{"compound": "ordered Cs0.5Rb0.5C", "space_group": "#62", "system": "neutral Cs-on-Rb antisite, 32-atom supercell", "method": "DD-r2SCANH", "computed largest energy gap near the Fermi level [eV]": 6.333, "computed E_LUMO − E_HOMO [eV]": 6.333}
{"compound": "HfY2MgO6", "space_group": "#146", "method": "HSE06", "computed largest energy gap near the Fermi level [eV]": 6.437, "computed E_LUMO − E_HOMO [eV]": 6.437}